Calculated properties

RPBE//r²SCAN+rVV10 gives the reaction 1/2 Br2(g) → Br(surface) on rearranged bare-surface C54-TiSi$_2$(001) with 5.1 Br atoms per nm² adsorbed (1.57 nm² cell) (remark: not checked against measurements; a rebuilt layer, which a real surface needn't reach) an average reaction energy from zero to this coverage of -1.96 eV and a mean ΔE$_{rxn}$ from 3.8 nm⁻² up to this coverage of -2.10 eV.
r²SCAN with semicore states gives an O atom (bonded to 4 Zn at 1.91 to 2.12 Å) in amorphous gallium zinc oxide with an atomic Ga:Zn ratio of 1:5 (defect-free, quenched sample 4) (remark: such values missed their lab check; a learned potential made the glass; the sign means little, as η is near 1) an electric quadrupole coupling constant C_Q of the O-17 nucleus of -1.57 MHz.
r²SCAN+rVV10 predicts that a slab model of the orthorhombic Pca21 ZrO$_2$ (100) surface (free-standing, 6 cation layers) (polar axis c, 1×2 cell, bare, doped with 1 Sr for Zr and 1 O vacancy per 51 Å² cell, dopants in the middle layers) (remark: not checked against measurements; the doped film is only metastable) has a mean doping-induced bond-vector change in cation layer 1 from the surface, averaged over both faces of 0.22 Å, a mean doping-induced bond-vector change in cation layer 2 from the surface, averaged over both faces of 0.26 Å and a mean doping-induced bond-vector change in cation layer 3 from the surface, averaged over both faces of 0.29 Å.
ωB97M-V//ωB97X-D3(BJ) gives gaseous Fe(cod) (name: (1,5-cyclooctadiene)iron) (remark: spin-contaminated) a spin multiplicity of the lowest electronic state of 3.
r2SCAN predicts that a pair made of a Hf substitutional on Zr and the H interstitial in monoclinic ZrO$_2$ (charge -1, atom: Hf with 7 O at 2.05 to 2.24 Å, part of the defect) has a ground-state partial charge on hafnium from Bader analysis of 2.64 e.
PBEsol + Kubo-Greenwood predicts that a random distribution of Cu on the Ru sublattice of hexagonal Ru (P6$_3$/mmc) (6.2 per 100 lattice sites, atoms at rest, averaged over directions) has a residual electrical resistivity of 26.6 uOhm cm and a specific residual resistivity of the defects ρ$_0$/c of 4.3 μΩ cm per % of sites.
RPBE ΔSCF on r²SCAN+rVV10 geometries predicts that a surface Ir atom (bonded to 9 Ir, and to C and Co of the adsorbate; 0.2 Å above the adsorbate-free surface's top heavy atom) beside reacted Co(CO)3(NO) (split into C2CoNO3 (on Ir) and CO (on Ir)) on bare Ir(111) slab (coverage 0.98 per nm²) (remark: its lab check passed, but had no case like this; other products may be lower) has an Ir 4f7/2 core-level binding energy relative to E$_F$ (calibrated against one experimental peak) of 60.71 eV and an iridium 4f7/2 core-electron binding energy shift (ΔCEBE) from the same level in the substrate of -0.10 eV.
ωB97M-V//r²SCAN+rVV10 gives the reaction Fe(CO)5 → Fe(CO)4* + CO (neutral ligand's displacement) on m-HfO$_2$(-111) surface with mixed hydroxylation, 2.3 bridging and 2.3 terminal OH per nm² (1.31 nm² cell) (remark: not checked against measurements) a maximum uphill energy along the full pathway through desorption, from any state to any later one of 1.53 eV.
one-shot HSE06 on r²SCAN+rVV10 orbitals and geometries predicts that an isolated Al$_2$O$_3$(010) slab of 12 cation layers built from the θ phase (C2/m) (indexed on a 11.8 × 2.9 × 5.6 Å cell, bare) (remark: not checked against measurements; the k-mesh can miss a band edge) has a χ (bulk CBM, two-surface average) of 2.77 eV.
PBEsol (partly with r²SCAN force constants) + T-matrix and Boltzmann transport predicts that a Na substitutional on B in cubic BAs (charge -2, Na relaxed off the site, like an interstitial beside a vacancy, no free-carrier scattering, 1e20 defects/cm³) (remark: the same calculation in r2SCAN missed its lab check on dopants that give free carriers; from a small supercell, whose images affect the defect strongly; rough, as a distortion around the defect is nearly unstable) has a lattice contribution to the thermal conductivity at 200 K of 118 W/mK, a lattice contribution to the thermal conductivity at 400 K of 75.9 W/mK and a lattice contribution to the thermal conductivity at 600 K of 61.1 W/mK.
RPBE//r²SCAN+rVV10 predicts that the reaction C2H5* → C2H5(g) (desorption of a radical) at a surface Al atom on otherwise clean AlSb(110) surface (a neighbouring Sb bears nothing, 1.61 nm² cell) (remark: not checked against measurements) has a desorption reaction energy of 1.15 eV.
r2SCAN predicts that a Ga atom (bonded to 4 O; 2.72 Å from the defect) at interstitial H (charge -1; as H on metal; nearest metals Ga at 1.5 Å, Ga at 2.7 Å, Ga at 2.8 Å, Ga at 3.2 Å and Zn at 3.4 Å) in amorphous gallium zinc oxide with an atomic Ga:Zn ratio of 5:1 (remark: not checked against measurements; a learned potential made the glass; usually not the lowest form at this charge; without the cell's charged background, about 0.2 eV higher per unit of positive charge; with the core hole its sign may differ) has an initial-state ΔBE(Ga 1s) vs. the Ga mean in the defect-free film of -0.17 eV and a change in the atom's initial-state Ga 1s binding energy on introducing the defect of 0.13 eV.
r²SCAN+rVV10 gives one He atom in a-As$_2$Se$_3$ (at one cell's bottleneck, centred 2.32 Å from the nearest atom of the undisturbed glass, closest contact He to As 2.68 Å) (remark: not checked against measurements; a learned potential made the glass) a percolation barrier for permeation through the glass, measured from the free gas of 0.43 eV, a migration energy E$_m$ (deepest site to the peak of the lowest-barrier path across the glass) of 0.43 eV and a ZPVE contribution to the permeation energy barrier of 0.04 eV.
HSE06 ΔSCF on r²SCAN geometries predicts that an In atom (neighbours O at 2.10, 2.11, 2.22, 2.35, 2.40, 2.45 and 2.62 Å; nearest metal Ga at 3.13 Å) in a-InGaZnO (In:Ga:Zn = 3:2:1) (defect-free, quenched sample 4) (remark: not checked against measurements; a learned potential made the glass) has an indium 3d core-level binding energy minus its mean value in the film without defects of 0.21 eV.
r²SCAN+rVV10 gives the band of the Ge-Si stretch of SiH bonded to two Cl and Ge (one mode per cell) at the reacting site after the step SiHCl3(g) → SiHCl2* + Cl* (at two bonded surface atoms (bare Ge and bare Ge)) on Si(110) slab with H atoms on the remaining surface sites (1.3 nm² cell) (remark: the product may have lower forms) a vibrational frequency in the harmonic approximation of 331 cm⁻¹ and a harmonic vibrational frequency upon H-to-D isotopic substitution of 321 cm⁻¹.
HSE06 predicts that a Si dangling bond (backed by three Si, a centre of the Pb family) with added F near the interface of SiO2 on Si(001) (model 2) (1.1 Å into the Si from interface 1) (remark: one site in one model; the site was built around H, so may be tight; a lower structure may be missing; not checked against measurements) has a defect binding energy (positive if binding is favorable) relative to F_i placed 7.2 Å inside the Si, with the Fermi energy at the VBM of Si of 2.35 eV, an energy required to move the bound F to an interstitial site 7.2 Å into the Si when the Fermi level lies at mid-gap of Si of 2.91 eV and a binding energy E$_B$ in the n-type limit (E$_F$ at the Si CBM, reference: F interstitial 7.2 Å into the Si, positive means bound) of 2.62 eV.
HSE06 on r²SCAN geometries predicts that an interstitial cobalt impurity in amorphous hydrogenated silicon-rich nitride (SiN:H, 13% H) (charge +3, Fermi level at mid-gap, mean over cells' lowest sites) (remark: not checked against measurements; the glass is a bond-switching model; charge or spin leaves the guest in some cells; an electronic state is unsure; this method may prefer other sites) has an incorporation energy relative to an isolated Co atom of 1.34 eV.
PBEsol ΔSCF on r²SCAN+rVV10 geometries gives an S atom (bonded to 2 H, and to 2 Co of the surface) of intact adsorbed H2S on bare Co(0001) slab (coverage 1.19 per nm²) (remark: at best metastable, as a reacted form is lower) a S 2p3/2 core-level binding energy relative to E$_F$ (calibrated against one experimental peak) of 163.97 eV.
rev-vdW-DF2 predicts that CH$_3$C(O)CC(CH$_3$)O adsorbed on the Co/Si-terminated CoSi$_2$(110) surface (remark: this method missed its lab check; the surface itself rearranges) has a reaction energy to form it from the gases CH$_4$, H$_2$O and H$_2$ of 4.03 eV.
r2SCAN gives a Ga atom (bonded to 4 O; 3.72 Å from the defect) at an O vacancy holding one H (charge +1; as H on metal; the missing O was bonded to 1 Ga and 2 Zn; nearest metals Ga at 1.8 Å, Zn at 2.1 Å, Zn at 2.8 Å, Zn at 3.2 Å and Zn at 3.3 Å) in a-InGaZnO (In:Ga:Zn = 1:1:4) (remark: not checked against measurements; a learned potential made the glass; without the cell's charged background, about 0.2 eV higher per unit of positive charge; with the core hole its sign may differ) an initial-state ΔBE(Ga 1s) vs. the Ga mean in the defect-free film of 0.50 eV and a change in the atom's initial-state Ga 1s binding energy on introducing the defect of 0.33 eV.
r2SCAN predicts that Nb (Im-3m) (in shear on (110) along [1-10], other stresses relaxed) (remark: not checked against measurements; in r2SCAN an instability sets in before the peak) has a γ$_{eng}$ at τ$_{peak}$ of 21 %.
rev-vdW-DF2 gives the reaction Ni(acac)2* → Ni(acac)* + acac* on Al/Ni-terminated NiAl(110) precovered with 7.3 CH3 per nm² (1.64 nm² cell, acac: acetylacetonate) (remark: this method missed its lab check on clean surfaces' barriers; the layer rearranges into a higher form than its reference, and a lower one may exist; getting through the layer probably has a higher barrier; DFT didn't follow the whole path) an activation energy from the adsorbed reactant of 0.38 eV and a transition-state energy relative to the gas-phase reactant of -0.50 eV.
r²SCAN+rVV10 gives one He atom in a-LaAlO$_3$ (at one cell's lowest site, centred 2.56 Å from the nearest atom of the undisturbed glass, closest contacts He to O 2.62 Å and He to O 2.63 Å, at rest) (remark: a learned potential made the glass) a Bader charge on He of -0.03 e, a maximum atomic displacement of the glass of 0.09 Å and an energy cost of deforming the glass of 0.01 eV.
ωB97X-D3(BJ) predicts that the RuF5···HI precursor complex on the gas-phase protolysis pathway to RuF4I + HF (quartet) has an entropy relative to the separated reactants at 298 K and 1 bar of -126.4 J/(mol K), a Hirshfeld charge of the first reactant fragment of -0.34 e and a net unpaired spin population on the atoms from the first reactant of 3.01.
r²SCAN+rVV10//rev-vdW-DF2 predicts that I loss from MoI$_4$* to give MoI$_3$* and I* on the Si-terminated (110) facet of Mo$_3$Si already carrying 7.4 Cl adatoms per nm² (1.35 nm² cell) (remark: the same calculation in rev-vdW-DF2 missed its lab check on clean surfaces' barriers; the layer rearranges into a higher form than its reference, and a lower one may exist) has an activation energy from the adsorbed reactant of 0.26 eV.
PBEsol on r²SCAN geometries predicts that zinc in place of an tantalum atom in amorphous Ta$_{40}$W$_{35}$Si$_{25}$ (mean over sites) (remark: not checked against measurements; a learned potential made the glass; only 1 site gave a value; sites were chosen for an easy hop of the host's atom) has a binding energy with an adjacent tantalum vacancy, positive when binding is favorable of 0.13 eV, a migration barrier into a neighboring Ta vacancy of 0.11 eV and an activation energy of the vacancy hop relative to that of Ta itself (difference in barriers minus vacancy binding) of -0.43 eV.
r2SCAN predicts that a near-interface V_O–H complex for SiO$_2$ on polar-face 4H-SiC (5.0 Å into the amorphous SiO2 from interface 1, the Si face, (0001), of 4H-SiC against SiO2) (remark: one site in one model; not checked against measurements) has a dissociation energy for release of a free H atom, defect charge q = +1 in both initial and final states of 4.22 eV, a dissociation energy for release of a free H atom, defect charge q = 0 in both initial and final states of 2.00 eV, a binding energy with respect to free atomic hydrogen (positive when bound) for E$_F$ at the valence band edge of 4H-SiC of 3.28 eV, an energy gain on capture of a neutral H atom from vacuum (Fermi level at the centre of the 4H-SiC gap, positive if exothermic) of 2.00 eV and an E$_b$ vs. free H atom (E$_F$ = E$_c$ of 4H-SiC, > 0 if bound) of 2.00 eV.
HSE06 gives In on Ga's site next to a vacancy of Ga in wurtzite GaN (P63mc) (charge -1, spin 1, about Cs symmetry, nucleus: N with 3 Ga at 1.92 to 1.93 Å, with the most spin, mean of 2 alike) a site-projected net spin of p character (PAW sphere) of 0.534 electrons.
HSE06 ΔSCF on r²SCAN geometries predicts that an O atom (of a hydroxyl; neighbours In at 2.17 Å (which has 4 O), In at 2.19 Å (6 O); H at 0.975 Å; 0.97 Å from the defect) at interstitial H (charge -1; as a hydroxyl; nearest metals In at 2.5 Å, In at 2.6 Å, In at 2.7 Å, In at 2.9 Å and In at 3.0 Å) in amorphous In$_2$O$_3$ (remark: a learned potential made the glass; it may ionize in a larger cell; metals trap two of the electrons, and in HSE06 such forms are almost never as stable as charge +1; without the cell's charged background, about 0.2 eV higher per unit of positive charge) has an oxygen 1s core-level binding energy minus its mean value in the film without defects of 1.36 eV.
LDA predicts that Hf$_{0.5}$Zr$_{0.5}$O$_2$ (monoclinic, P21/c) (clamped to the polar phase's (101) plane at -3% biaxial strain, in its own lowest orientation, one quasi-random Hf16Zr16O64 cell) (remark: not checked against measurements; the monoclinic phase is strongly distorted) has an energy relative to the polar orthorhombic Pca2_1 film of 2.9 meV per formula unit.
PBEsol predicts that interfacial Mn in the Rh(111)/bcc-Ta(110) coincidence-lattice supercell (one solute atom per 0.75 nm², matched at 6:5 surface cells, rotated by 19.5°, Ta strained by -0.4% and -2.4%) (remark: the same calculation in r2SCAN missed its lab check; an idealized interface, with no sites tried inside the Ta; the conductor would break within itself first) has a Rice-Wang embrittlement energy per solute atom, signed negative for embrittlers and positive for cohesion enhancers, solute ending up on the Ta fracture surface of 1.29 eV.
ωB97M-V/SMD//B3LYP-D4 gives the aqueous cleavage of the Si-B bond of SiF3-BH3⁻ (a cluster model of boron-doped silicon) by HF (3 further explicit waters, etchant at 1 mol/L, associative path) (remark: this method missed its lab check; in ωB97M-V/SMD it lies below a neighboring minimum, so is no barrier from that side) a ΔG at 25 °C from the separated reactants to the first transition state (Si–F bond formation with hydrogen transfer) of 75.4 kJ/mol.